Calculated properties

1. cubic gallium arsenide, Cr at an interstitial site, defect charge +1, spin moment 5 μ_B, concentration 1·10²⁰ cm⁻³, neglecting scattering by free electrons and holes: HSE06 (partly with r2SCAN force constants) + T-matrix and Boltzmann transport (remark: the same calculation in r2SCAN missed its lab check on dopants that give free carriers; the defect's scattering is probably a little low; leaves out scattering by the defect's spin or reorientation) average inverse phonon lifetime due to defects at 0.5 THz 0.021 ns⁻¹, average inverse phonon lifetime due to defects at 1 THz 0.56 ns⁻¹, average inverse phonon lifetime due to defects at 1.5 THz 8.1 ns⁻¹, average inverse phonon lifetime due to defects at 2 THz 63 ns⁻¹, average inverse phonon lifetime due to defects at 3 THz 32 ns⁻¹, average inverse phonon lifetime due to defects at 4 THz 130 ns⁻¹
2. periclase (magnesium oxide), Na at an interstitial site, q = +1, no scattering by free electrons or holes: r2SCAN + T-matrix and Boltzmann transport (remark: this method missed its lab check on dopants that give free carriers; the defect's scattering is probably a little low; may not be converged in the phonon mesh) phonon thermal conductivity at 300 K and a defect density of 1 × 10¹⁷ cm⁻³ 53.7 W m-1 K-1, κ_ph (T = 300 K, n_def = 1 × 10¹⁸ cm⁻³) 53.1 W m-1 K-1, phonon thermal conductivity at 300 K and a defect density of 1 × 10¹⁹ cm⁻³ 49.2 W m-1 K-1, lattice thermal conductivity (LTC) with 1 × 10^20 defects/cm^3 at T = 300 K 34.6 W m-1 K-1, lattice part of the thermal conductivity at 300 K with 1 × 10²¹ defects per cm³ 15.4 W m-1 K-1
3. sinoite (disilicon dinitride oxide), Co hopping between interstitial positions, path: the lowest for long-range travel along one line, charge +1: PBEsol (remark: a rival form or path lies close; not checked against measurements) activation volume for migration (positive when the barrier increases with pressure) 7.8 Å^3
4. Ru(10-11) with adsorbed SiH2OC(CH3)(CHC(CH3)(O)): rev-vdW-DF2 (remark: this method missed its lab check; some starts fell apart, so it may be short-lived) formation energy (gas-phase reference states: CH4, H2O, SiH4, H2) 1.46 eV
5. a-InGaO (In:Ga = 1:2), O atom (bonded to 2 In and 1 Ga; 2.48 Å from the defect) at interstitial H (charge -1; as H on metal; nearest metals Ga at 1.6 Å, In at 1.9 Å, Ga at 2.9 Å, Ga at 3.3 Å and In at 3.6 Å): HSE06 on r2SCAN geometries (remark: such values missed their lab check; a learned potential made the glass; usually not the lowest form at this charge) ¹⁷O C_Q 6.24 MHz
6. amorphous HfO2 on amorphous Al2O3, Al atom (bonded to 1 H at 1.77 Å and 4 O at 1.81 to 1.87 Å; bonded to the added H; 5.3 Å into the amorphous Al2O3 from the other interface) at interstitial H (charge -1; 4.7 Å into the amorphous Al2O3 from the interface) in a stack: PBEsol ΔSCF on HSE06 geometries (remark: atoms' shifts narrowly missed their lab check; one small model of the interface; the frozen core made Al's shifts 12% off in test molecules) E_B(Al 2p, with defect) − E_B(Al 2p, same atom without defect) -0.31 eV, Al 2p initial-state shift referenced to the same atom without the defect -0.18 eV, final-state (screening) contribution to the Al 2p binding energy shift relative to the same atom in the defect-free structure -0.13 eV
7. β-gallium oxide, Fe at an interstitial site, defect charge +3, spin moment 5 μ_B, concentration 1·10²⁰ cm⁻³, neglecting scattering by free electrons and holes: HSE06 (partly with r2SCAN force constants) + T-matrix and Boltzmann transport (remark: the same calculation in r2SCAN missed its lab check on dopants that give free carriers; the defect's scattering is probably a little low; leaves out scattering by the defect's spin or reorientation; rough, as a distortion around the defect is nearly unstable) average inverse phonon lifetime due to defects at 1.5 THz 45 ns⁻¹, average inverse phonon lifetime due to defects at 2 THz 210 ns⁻¹, average inverse phonon lifetime due to defects at 3 THz 240 ns⁻¹, average inverse phonon lifetime due to defects at 4 THz 180 ns⁻¹, average inverse phonon lifetime due to defects at 6 THz 190 ns⁻¹
8. amorphous In-Zn oxide (In:Zn = 1:3), O atom (bonded to 1 In and 3 Zn; 3.88 Å from the defect) at interstitial H (charge -1; as a hydroxyl; nearest metals Zn at 2.4 Å, Zn at 2.4 Å, Zn at 2.7 Å, Zn at 2.8 Å and Zn at 2.9 Å): LAK on r2SCAN geometries (remark: such values missed their lab check; a learned potential made the glass; it may ionize in a larger cell; metals trap two of the electrons, and in HSE06 such forms are almost never as stable as charge +1; includes a lasting rearrangement of the glass) ¹⁷O C_Q 1.38 MHz
9. fully passivated Ge(100)-2×1 with one SH on each dimer atom along one side of the row and one H on each along the other, band of the S-H stretch of weakly hydrogen-bonded SH bonded to Ge (one mode per cell) at the reacting site before the step S-H* + HfCl4 → S-HfCl3* + HCl, slab model with a cell area of 1.3 nm²: r2SCAN+rVV10 (remark: rough for a hydrogen-bonded group) band position with Morse anharmonic correction 2451 1/cm
10. the reaction AlH(CH3)2* → Al(CH3)2* + H* on Al-terminated RuAl(100) precovered with 11.2 CO per nm², 1.07 nm² cell: rev-vdW-DF2 (remark: this method puts whole depositions too far uphill; an adsorbed state may be short-lived; the layer rearranges into a higher form than its reference, and a lower one may exist) ΔE_rxn (species adsorbed separately) 0.48 eV
11. the gas-phase dissociation Ni(CO)3(CNMe)⁻ (in loosely held pieces) → Ni(CO)2(CNMe)⁻ + CO, CNMe: methyl isocyanide: ωB97M-V//ωB97X-D3(BJ) (remark: not checked against measurements; the double hybrid and the other functionals disagree) energy of dissociation at 0 K 0.75 eV
12. amorphous InGaZnO_x (In/Ga/Zn molar ratio 1/2/1), Ga atom (neighbours O at 1.87, 1.88 and 1.89 Å; H at 1.55 Å; nearest metal Zn at 2.80 Å; 1.55 Å from the defect) at an O vacancy holding one H (charge +1; as H on metal; the missing O was bonded to 1 In and 2 Ga; nearest metals Ga at 1.6 Å, Ga at 2.8 Å, In at 2.8 Å, In at 2.9 Å and Zn at 3.2 Å): r²SCAN (remark: not checked against measurements; a learned potential made the glass; without the cell's charged background, about 0.2 eV higher per unit of positive charge; with the core hole its sign may differ) initial-state Ga 1s binding energy relative to the average for gallium in the defect-free film 0.09 eV, initial-state Ga 1s core-level shift (CLS) from the same atom's binding energy in the pristine structure 0.17 eV